Calculated properties

| Crystal | Space group | System | Theory | Remark | Result |
|---|---|---|---|---|---|
| cubic NiAl | Pm-3m, No. 221 | substitutional Pd on the Al site (Pd(Al)) | r2SCAN | - | Ω_rel (supercell size: 216 sites) 2.5 Å³; separation between the defect atom and its nearest Ni neighbour 2.60 angstrom; QTAIM charge of the Pd defect atom -0.84 e |
| native-oxide model for ruthenium consisting of a disordered RuO2 layer on Ru(0001) with 3.8 OH per square nanometre | - | reaction OH* + H2 → H* + H2O, lateral cell area: 1.57 nm² | r²SCAN+rVV10 | not checked against measurements; one patch of a glass that a learned potential made | energy of the adsorbed products relative to the separated reactants -0.89 eV; reaction energy between isolated reactants and isolated products 0.39 eV; energy required to desorb the gaseous product 1.27 eV |
| hexagonal wurtzite Al0.67Sc0.33N with a cation-site Be fraction of 8.33% and an anion-site O fraction of 8.33% | - | unstressed, disorder represented by a single Al28Sc16Be4N44O4 quasirandom cell | PBEsol | not checked against measurements | unit-cell parameter a 3.262 angstrom; lattice parameter c 4.922 angstrom |
| ZrAl3 | I4/mmm | (101) surface, outer planes as cut: Al/Al/Zr/Al at depths of 0.0/0.5/1.0/1.5 Å, axes: 4.0 × 4.0 × 17.3 Å | r²SCAN+rVV10//rev-vdW-DF2 | not checked against measurements | E_surf (at mid-range chemical potentials) 1.92 J/m^2 |
| gas-phase dissociative electron attachment e⁻ + Ta(NtBu)(NEtMe)3 → Ta(NEtMe)3 + NtBu⁻ | - | - | PBE0-D3(BJ)//ωB97X-D3(BJ) | not checked against measurements | Eth (thermochemical, 0 K) 5.99 eV |
| a-InGaZnO (In:Ga:Zn = 1:4:1) | - | O atom (bonded to 2 Ga and 2 Zn; 2.98 Å from the defect) at an O vacancy holding one H (charge +1; as H on metal; the missing O was bonded to 3 Ga; nearest metals Ga at 1.8 Å, Ga at 2.0 Å, Ga at 2.2 Å, Ga at 3.1 Å and Zn at 3.1 Å) | HSE06 on r²SCAN geometries | such values missed their lab check; a learned potential made the glass | ¹⁷O NMR quadrupolar coupling parameter C_Q -3.42 MHz |
| freestanding (001)-oriented nonpolar Pbcn Hf0.5Zr0.5O2 thin film with a thickness of 5 cation layers | - | indices in the a, b, c = 5.0, 5.7, 5.2 Å setting, Hf/Zr alternating plane by plane, adsorbate-free | LDA on r²SCAN+rVV10 geometries | not checked against measurements | E_surf (mean of both faces) 1.81 J/m^2; total energy relative to the bulk m-phase (P21/c) 832.8 meV per cation; energy of the uncleaved crystal above the bulk monoclinic phase (space group P21/c) 194.3 meV per cation; magnitude of the vacuum potential step across the slab 0.00 eV |
| monoclinic HfO2 | - | substitutional Cr on the Hf site (Cr(Hf)), total spin moment of 2 μB in the 0 charge state and 3 μB in the -1 charge state | HISS | this method missed its lab check | E(0/−1) - E_VBM 1.62 eV; E_CBM - E(0/−1) 4.96 eV |